rSCAN predicts that double perovskite strontium copper tungstate has a calculated band gap of 0.30 eV.
HSE06@PBE gives Li2NbSbO6 (space group R3, no. 146) (on the lattice of Li2NbBiO6) a calculated band gap of 4.60 eV.
DFT (LDA) gives Mo3IrCuAl3 (space group P3m1, no. 156) (+2% biaxial strain in the (0001) plane) a calculated band gap of 0.00 eV.
HSE06@PBE predicts that lithium hydrosulfide (space group Pcca, no. 54) has a calculated band gap of 4.59 eV.
DFT-r2SCAN gives RuRh4Al5 (space group P4/m, no. 83) a calculated band gap of 0.00 eV.
HSE06@PBE gives W3MoSe8 (space group Pmm2, no. 25) (-0.8% uniaxial strain along [100]) a calculated band gap of 1.36 eV.
DFT-r2SCAN gives SnCO4 (space group I-4, no. 82) (-1.2% biaxial strain in the (001) plane) a calculated band gap of 3.16 eV.
HSEsol predicts that Hf4S5TeSe2 (space group Cm, no. 8) has a calculated band gap of 0.60 eV.